Simulation summary

| Compound | Space group | System | Theory | Remark | Result | lab value |
|---|---|---|---|---|---|---|
| SmPdGa | Pnma | - | r²SCAN | 4f moments left out | net magnetization 0.0 μB/atom | - |
| Ca5Ge2N6 | C2/c | - | HSE | - | net magnetization 0.0 μB/atom | - |
| Mn3In2F8 | C2/m | - | r²SCAN+U+rVV10 | the magnetic order is undecided | net magnetization 0.0 μB/atom | - |
| LiPtIn | P-6m2 | - | r²SCAN | - | heat of formation -0.6 eV atom⁻¹ | - |
| Pb4Sn11VTe16 | Cm | - | r²SCAN+rVV10 | - | mass density 6.87 g/cm^3; formation energy with respect to competing phases 28 meV per atom; cohesive energy 3.31 eV atom⁻¹; electronic DOS g(EF) 0.00 per eV per atom | - |
| Lu3Al5O12 | Ia-3d | interstitial Al | the study of a defect (r²SCAN, against HSE06's band edges) | - | defect formation energy at mid-gap under the most favorable growth conditions 1.60 eV; ΔEf of the interstitial (EF at mid-gap, μ of the pure element) 1.57 eV; mid-gap defect formation energy minimised over sites and allowed chemical potentials 1.60 eV | - |
| η-MgZn2 | - | - | r²SCAN | - | heat of formation -0.2 eV atom⁻¹ | formation enthalpy -32.7 kJ/mol (MgZn2 type (C14), 298 K) |
| Rb3Ca2F7 | I4/mmm | - | r²SCAN | - | net magnetization 0.0 μB/atom | - |